Calculated properties

Q: What does HSE give for RbNa2VO4 [I-42m]?
A: The computed direct band gap is 5.585 eV.